{"compound": "ZrTi2Pt3Si3", "space_group": "P3m1", "method": "mBJ", "calculated largest spacing between adjacent energy levels near the Fermi level [eV]": 1.179, "calculated occupied-unoccupied gap [eV]": 1.179}